monoclinic AuCoTe₄ (P2/m, No. 10) by DFT (r2SCAN) (remark: the magnetic order is undecided) => maximum local magnetic moment 0.19 μB, magnetization 0.01 T, abs(P(EF)) 43 %, energy change from FM to the most stable non-FM ordering 1 meV per magnetic atom
Sn2GeSi (I-42d), interstitial Li by a hydrogen-like model (on r²SCAN's band mass) (remark: a hydrogen-like estimate) => donor ionisation energy (EC − ED) 0.00 eV, depth of the defect's deepest level from the nearer band edge 0.00 eV
monoclinic BiInS₂ (P2₁/m, No. 11), (201̄) facet by DFT (r2SCAN) => specific surface energy 0.37 J/m2
tetragonal HgRb₂S₄Sn (I4̄, No. 82), non-spin-polarized by hybrid DFT (HSE06) => ΔEf -0.82 eV per atom